{"formula": "CdZn4Te5", "sg": "P3m1", "case": "+2% biaxial strain in the (0001) plane, other dimensions held", "xc": "DD-RSH-CAM", "calculated smallest direct gap [eV]": 2.083}
{"formula": "orthorhombic PbCd2Se3", "sg": "Imm2", "xc": "N12", "calculated smallest direct gap [eV]": 1.665}